{"formula": "amorphous In-Ga-Zn oxide (In:Ga:Zn = 3:1:1)", "case": "11 O atoms (those within 4 Å of the defect) at interstitial H (charge -1; as H on metal; nearest metals Zn at 1.6 Å, In at 2.3 Å, In at 2.6 Å, Zn at 3.7 Å and Ga at 3.7 Å)", "xc": "DFT (r2SCAN)", "remark": "not checked against measurements; a learned potential made the glass; usually not the lowest form at this charge; includes a lasting rearrangement of the glass; without the cell's charged background, about 0.2 eV higher per unit of positive charge", "average initial-state O 1s BE shift vs. the same atoms in the defect-free cell [eV]": -0.13}